gas-phase ion-pair formation e⁻ + W(NtBu)(NMe2)2 → W(NtBu)(NMe2)⁻ + NMe2⁺ (rearranged) + e⁻ by r2SCAN-D4//ωB97X-D3(BJ) (remark: not checked against measurements; a ground state's spin is unsure) → thermodynamic threshold energy at 0 K 9.04 eV
α-cristobalite SiO2(101) with 4.9 F per nm², ligand transfer F* + CH3COOH → CH3COO* + HF, which hands CH3COO to a top Si atom (originally bonded to 3 O and 1 F), 1.63 nm² cell by r2SCAN+rVV10 → length of the O–Si bond formed in the reaction, in the product geometry 1.64 Å
amorphous In-Zn oxide (In:Zn = 1:5), O atom (bonded to 2 In and 2 Zn; 3.12 Å from the defect) at an O vacancy holding one H (charge -1; as H on metal; the missing O was bonded to 1 In and 3 Zn; nearest metals Zn at 1.8 Å, Zn at 2.0 Å, Zn at 2.2 Å, In at 2.7 Å and Zn at 3.0 Å) by DFT (r2SCAN) (remark: not checked against measurements; a learned potential made the glass; it may ionize in a larger cell; metals trap two of the electrons, and in HSE06 such forms are almost never as stable as charge +1; includes a lasting rearrangement of the glass; without the cell's charged background, about 0.2 eV higher per unit of positive charge; with the core hole its sign may differ) → ΔEB(O 1s, initial state) with respect to the pristine-film O average 0.41 eV, O 1s binding energy shift in the initial-state approximation, relative to the same atom without the defect 0.13 eV
amorphous oxide with a metal composition of In:Ga:Zn = 2:3:1, O atom (neighbours Ga at 1.92 Å (which has 4 O), Ga at 1.95 Å (5 O), In at 2.19 Å (6 O), Zn at 2.39 Å (4 O); 2.42 Å from the defect) at interstitial H (charge -1; as H on metal; nearest metals Zn at 1.7 Å, Ga at 2.0 Å, In at 2.2 Å, In at 2.3 Å and Zn at 2.9 Å) by LAK on r2SCAN geometries (remark: such values missed their lab check; a learned potential made the glass; usually not the lowest form at this charge) → C_Q (e²qQ/h) of ¹⁷O 4.42 MHz, asymmetry parameter of the nuclear quadrupole interaction 0.66
amorphous In-Zn oxide (In:Zn = 1:1), O atom (bonded to 2 In and 2 Zn; 2.66 Å from the defect) at interstitial H (charge +1; as a hydroxyl; nearest metals Zn at 2.5 Å, Zn at 2.5 Å, In at 2.7 Å, In at 3.0 Å and In at 3.0 Å) by DFT (r2SCAN) (remark: such values missed their lab check; a learned potential made the glass) → C_Q (e²qQ/h) of ¹⁷O -2.41 MHz, asymmetry parameter of the nuclear quadrupole interaction 0.38
bare InP(110) surface, N atom (bonded to 2 C and Si, and to In of the surface) of intact adsorbed SiMe2(NMe2)2, at a coverage of 0.68/nm² by r2SCAN ΔSCF on r2SCAN+rVV10 geometries (remark: not checked against measurements) → N 1s core-electron binding energy shift (ΔCEBE) from N with 2 C and one Si as bonded neighbors in an isolated Me2Si(NMe2)2 molecule 0.41 eV, initial-state N 1s binding-energy shift vs. N bound to 2 C and Si in gas-phase bis(dimethylamino)dimethylsilane 2.37 eV, N 1s core-level shift due to final-state relaxation (reference: nitrogen attached to 2 C and one Si in an isolated SiMe2(NMe2)2 molecule) -1.96 eV
bare TiN(100) surface, N atom (in C2H6N; bonded to 2 C, and to Ti of the surface) of the adsorbed product of the step Hf(NMe2)3* → Hf(NMe2)2* + NMe2* (earlier: Hf(NMe2)4 dissociates at its bond to NMe2), at a coverage of 0.86/nm² by RPBE ΔSCF on r2SCAN+rVV10 geometries (remark: not checked against measurements; the program warned about the relaxation's electronic state; the product may have lower forms) → N 1s CLS (reference: N bonded to 2 C and Hf in gaseous Hf(NMe2)4, adsorbate-free surface WF added) -2.49 eV
barium titanium oxide (BaTiO3) (space group P4mm), tetragonal perovskite, [101] uniaxial tensile stress, remaining stresses relaxed to zero by DFT (r2SCAN) (remark: in r2SCAN the structure is unstable, or nearly so, even before it's strained; past the peak, where the crystal may have given way) → dilatation at 12.8% applied strain in tension 11.5 %
wurtzite AlN (space group P63mc), Be on Al's site next to Sc on Al's site, charge +1, spin 1, about C1 symmetry, nucleus: N with 3 Al at 1.89 Å, with the most spin by r2SCAN on HSE06 geometries → ¹⁴N NQCC 5.47 MHz, site spin magnetisation (Voronoi-cell integration) 0.727 electrons
diamond(111):H at full coverage (one H per topmost C atom), ordered monolayer of the alkene C12H7F17 (C-H* + R-CH=CH2 → C-CH2CH2R*, R = 1H,1H,2H,2H-perfluorodecyl), 3.04 molecules/nm², 1 per cell by optB88-vdW on rev-vdW-DF2 geometries (remark: not checked against measurements) → reaction energy per molecule relative to the uncoated surface and gas-phase molecules (negative = favorable) -1.54 eV
beta-Ga2O3, Ga-site Au (Au(Ga)), Ga site, CN = 6 (O), d_avg = 2.00 Å, M = 1 μB (q = +1), 0 μB (q = 0) by DFT (r2SCAN) → total mass-weighted distortion ΔQ (+1/0) 2.34 amu^½ Å, largest atomic displacement between the +1 and 0 charge states 0.29 Å
Hf0.5Zr0.5O2 in the tetragonal P42/nmc phase with 6.25% yttrium and 3.12% tungsten substitution on the cation sublattice, stress-free, Zr15Hf14Y2WO64 SQS supercell, one configuration by DFT (r2SCAN) (remark: not checked against measurements) → average high-frequency dielectric constant ε∞ 4.89
amorphous ternary oxide containing gallium and zinc in a mole ratio of 1 to 5, O atom (bonded to 1 Ga and 3 Zn; 2.98 Å from the defect) at interstitial H (charge +1; as a hydroxyl; nearest metals Zn at 2.3 Å, Zn at 2.3 Å, Zn at 2.5 Å, Zn at 2.6 Å and Zn at 2.6 Å) by LAK on r2SCAN geometries (remark: such values missed their lab check; a learned potential made the glass) → C_Q (e²qQ/h) of ¹⁷O 2.65 MHz
hydroxylated monoclinic HfO2(-111) surface bearing 2.3 terminal OH and 2.3 bridging OH per nm², reaction O-H* + GeF4 → O-GeF3* + HF (first ligand exchange), 1.31 nm² surface cell by HSE06-D3(BJ)//r2SCAN+rVV10 (remark: r2SCAN+rVV10 missed its lab check on barriers; other bonds change too) → forward barrier from the adsorbed state 1.02 eV, overall Ea (max. rise from any state to a later state, incl. desorption) 1.02 eV
θ-Al2O3 (space group C2/m), Mg on Al's site, charge +1, spin 1, on the Al site with 6 O at a mean 1.93 Å, about Cs symmetry, nucleus: O with 2 Al at 1.73 Å and 1 Mg at 1.94 Å, 2.82 Å from the atom with the most spin by r2SCAN on HSE06 geometries → quadrupolar coupling constant χ of oxygen-17 2.41 MHz, site spin magnetisation (Voronoi-cell integration) 0.077 electrons
clean Ge(100)-p(2×2) with buckled dimers, Al atom (bonded to 2 C and Cl, and to Ge of the surface) of intact adsorbed AlMe2Cl, at a coverage of 0.78/nm² by r2SCAN ΔSCF on r2SCAN+rVV10 geometries (remark: its lab check passed, but had no case like this; its calibration, in a metal, may not carry over; at best metastable, as a reacted form is lower) → BE(Al 2p3/2) relative to E_vac of the surface prior to adsorption (single-line experimental calibration) 77.68 eV
Pt (space group Fm-3m), interstitial N at the 60° dislocation with Burgers vector b = 1/2⟨110⟩, b = 1/2⟨110⟩, line direction ⟨110⟩, slip plane (111), defect spacing of 8.3 Å along the line by DFT (PBEsol) → N nearest-neighbour distance at the dislocation core 1.94 Å, Loewdin partial charge of the nitrogen atom at the dislocation core -0.60 e, separation between the most favourable binding site and the centre of the dislocation core 3.5 Å, excess Voronoi volume of its most stable site in the clean dislocation core 4.6 %
t-phase (P42/nmc) Hf0.5Zr0.5O2 with Mg dopants on 3.12% of cation sites and both compensating (1.56%) and uncompensated (1.56%) vacancies on the O sublattice, stress-free, Zr16Hf15MgO62 SQS supercell, one configuration by DFT (PBEsol) (remark: the same calculation in r2SCAN+rVV10 missed its lab check) → total energy difference with respect to the polar Pca2_1 polymorph 31.3 meV per formula unit
amorphous ternary oxide containing gallium and zinc in a mole ratio of 5 to 1, O atom (bonded to 2 Ga and 1 Zn; 2.98 Å from the defect) at an O vacancy holding two H (charge 0; as two H on metals; the missing O was bonded to 3 Ga; nearest metals Ga at 1.8 Å, Ga at 2.1 Å, Ga at 2.2 Å, Ga at 3.1 Å and Zn at 3.4 Å) by DFT (r2SCAN) (remark: such values missed their lab check; a learned potential made the glass; the sign means little, as η is near 1) → C_Q (e²qQ/h) of ¹⁷O 5.02 MHz, asymmetry parameter of the nuclear quadrupole interaction 0.93
Mg at the symmetric tilt GB in hcp Ru with boundary plane (20-21) and tilt axis [1-210], 1.39 solutes per nm² of boundary by DFT (PBEsol) (remark: the same calculation in r2SCAN missed its lab check) → minimum segregation energy over all sites, relative to the most stable bulk Ru site (negative if bound) -1.00 eV
Si0.5Ge0.5(100)-(2×1), with one Cl on each dimer atom, C atom (bonded to 2 C and N) of intact adsorbed aniline, coverage 0.82 per nm² by r2SCAN ΔSCF on r2SCAN+rVV10 geometries (remark: one random arrangement of the alloy) → BE(C 1s) relative to E_vac of the surface prior to adsorption (single-line experimental calibration) 291.47 eV
amorphous In2O3, O atom (bonded to 3 In; 3.15 Å from the defect) at interstitial H (charge -1; as H on metal; nearest metals In at 1.9 Å, In at 2.8 Å, In at 2.8 Å, In at 3.1 Å and In at 3.5 Å) by LAK on r2SCAN geometries (remark: such values missed their lab check; a learned potential made the glass; usually not the lowest form at this charge; the sign means little, as η is near 1) → C_Q (e²qQ/h) of ¹⁷O -3.28 MHz
hexagonal La2O3, Sr-Hf pair (Sr(La)–Hf(La)), charge +1, spin 1/2, about C1 symmetry, nucleus: La with 7 O at 2.33 to 2.75 Å, 2.66 Å from the atom with the most spin by PBEsol on HSE06 geometries (remark: a lower, rearranged state exists) → site spin magnetisation (Voronoi-cell integration) 0.009 electrons
zinc-blende GaAs (space group F-43m), Sn on Ga's site next to a vacancy of As, charge +2, atom: As with 3 Ga at 2.44 to 2.48 Å and 1 Sn at 2.70 Å, 2.7 Å from the defect by r2SCAN ΔSCF (remark: such values missed their lab check; one k-point can split like atoms by about 0.3 eV) → As 3d XPS chemical shift relative to the defect-free host 0.36 eV, initial-state term of ΔEB(As 3d) (defective minus perfect crystal) 0.44 eV, final-state contribution to the As 3d core-level shift relative to the perfect crystal -0.08 eV